Task: estimate the PBEsol + Kubo-Greenwood result for a random distribution of Mo on the Al sublattice of AlMo₃ in Pm3̄n, No. 223 (mean over directions with stationary atoms, defect-to-lattice-site ratio 3.1:100, or 12% of the aluminum positions) (remark: not checked against measurements).
Answer: residual resistivity 87.0 μΩ cm and residual resistivity per defect concentration 28 μΩ cm per % of sites

Task: estimate the LAK on r²SCAN geometries result for a Ga atom (bonded to 4 O at 1.83 to 1.89 Å) (the lower in coupling of 2 such) in amorphous Ga₂O₃ (a-Ga₂O₃) (non-defective cell, melt-quench realization 2) (remark: such values missed their lab check; a learned potential made the glass).
Answer: quadrupole coupling C_Q of ⁷¹Ga 11.6 MHz

Task: estimate the B2GP-PLYP-D3(BJ)//ωB97X-D3(BJ) result for gaseous GaMe(NCO) (name: (isocyanato)(methyl)gallium) (remark: not checked against measurements).
Answer: vertical ionization energy 7.96 eV, adiabatic ionization energy 6.89 eV, vertical electron affinity 1.40 eV, adiabatic electron affinity 1.91 eV and anion vertical detachment energy 2.30 eV

Task: estimate the r²SCAN+rVV10 result for a free-standing (110) film of 8 cation layers cut from monoclinic (P21/c) Hf0.5Zr0.5O2 (Hf and Zr in alternate planes, with 2 H2O taken up on each face per 38 Å² cell) (remark: not checked against measurements).
Answer: mean bond length in cation layer 1 (counted from the surface, mean of both faces) 2.115 Å, mean bond length in cation layer 2 (counted from the surface, mean of both faces) 2.140 Å, mean bond length in cation layer 3 (counted from the surface, mean of both faces) 2.131 Å and mean bond length in cation layer 4 (counted from the surface, mean of both faces) 2.135 Å